AM05 predicts that TaCrC2 [R-3m] (remark: doubtful: it includes the strain energy of another functional's geometry) has an E_f of -0.26 eV per atom. SevenNet-0+D3(BJ) (machine-learned potential) predicts that ZrHfSrBaO6 [P4/nmm, No. 129] has an E_f of -3.42 eV per atom. DFT (PBEsol) gives a sheet of SnGa2Te4 an E_f of -0.18 eV per atom. PET-OMat-S (machine-learned potential) gives NbBiC2 [P3m1, No. 156] (remark: doubtful: it includes the strain energy of another functional's geometry) an E_f of 0.77 eV per atom.